Calculated properties

When Fe substituting for Al in monoclinic AlNbO4 (space group C2/m) (25% Fe) is calculated with r2SCAN+rVV10, the net spin moment of the cell is 5 μB and the largest spin moment on one atom is 3.993 μB.
When the Nb_Pb defect (6-fold site) in tetragonal Pb3O4 (site fraction 1/12) is calculated with r2SCAN+rVV10 (remark: doubtful), the net spin moment of the cell is 0.500 μB and the largest spin moment on one atom is 0.090 μB.